Calculated properties

corundum-type Ta2Mg4O9 (P-3c1, trigonal) | r2SCAN | electronic permittivity by r2SCAN: 3.59